Calculated properties

With r2SCAN+rVV10, we obtain for the band of the skeletal bend at N bonded to two C and Si (mixed with the skeletal bend at Si bonded to two C, N and O; rock of CH3 bonded to C; one mode per cell) at the reacting site after the step O-H* + SiMe3(NEt2) → O-SiMe2(NEt2)* + CH4 on hydroxylated α-cristobalite SiO2(101) (single silanols, 4.9 OH/nm²) (1.6 nm² supercell) (remark: the product may have lower forms) a relative weight of the specified vibration in the band of 42 %.